Simulation summary

| compound | system | method | result |
|---|---|---|---|
| clean Mo(110) | H2O adsorbed on a full inhibitor layer of pyridine (bound by pyridine → C5H4N* + ½ H2; 4.6 per nm²), surface cell area 1.54 nm² | r2SCAN+rVV10 | shortest distance from the molecule's H to the surface's C 2.21 Å; net Bader charge of the adsorbed molecule -0.04 e |
| Si(100)-(2×1), with one H on each dimer atom, carrying the product of Mo(cht)(CO)3 → Mo(cht)(CO)2* + CO | H2 adsorbed, surface cell area 1.18 nm² | r2SCAN+rVV10 | shortest distance from the molecule's H to the surface's C 2.99 Å |